{"compound": "Nb3Ga2 on diamond(110)", "method": "r2SCAN", "specific interface energy γi [J/m^2]": 4.16}
{"compound": "Hf2Ni deposited on H-terminated diamond(001)", "method": "r²SCAN with HSE06 band edges", "remark": "this method failed its lab check", "Ec − EF at the interface [eV]": 4.08, "EF − Ev at the interface [eV]": 1.22}
{"compound": "La0.5Bi0.5AlO3–KSbO3 heterointerface (substrate: NdGaO3(001))", "method": "a dielectric-dependent hybrid + SOC", "VBO (La0.5Bi0.5AlO3 relative to KSbO3) [eV]": 0.934, "calculated bandgap of La0.5Bi0.5AlO3 [eV]": 4.522, "calculated bandgap of KSbO3 [eV]": 1.944}
{"compound": "F-43m CdTe(100) on Fm-3m KBr(100)", "method": "r²SCAN+rVV10", "work per unit area to separate the interface into two free surfaces [J/m^2]": 0.31, "shortest film–substrate distance [Å]": 2.96, "interface dipole Δ [eV]": 1.32}
{"compound": "P4/nmm BiOF(001)/R-3m MgCN2(01-12)", "method": "r²SCAN+rVV10", "work per unit area to separate the interface into two free surfaces [J/m^2]": 0.58, "shortest film–substrate distance [Å]": 2.05, "interface dipole Δ [eV]": -0.57}
{"compound": "P63/mmc MgMoN2(10-12) on R3m BaTiO3(11-20)", "method": "r²SCAN+rVV10 with HSE06 band edges", "VBO (MgMoN2 relative to BaTiO3) [eV]": 3.35, "CBO (MgMoN2 relative to BaTiO3) [eV]": 0.96}
{"compound": "P2_1/c TaON(11-1)/I-42d AgInTe2(001)", "method": "r²SCAN+rVV10", "work per unit area to separate the interface into two free surfaces [J/m^2]": 0.61, "shortest film–substrate distance [Å]": 2.15, "interface dipole Δ [eV]": -0.86}
{"compound": "film of Cmcm TiSi2(010) on R-3c ScBO3(10-14)", "method": "r²SCAN+rVV10 with HSE06 band edges", "remark": "this method failed a lab check: a barrier's change between two metals on one substrate", "Ec − EF at the interface [eV]": 1.50, "EF − Ev at the interface [eV]": 4.81}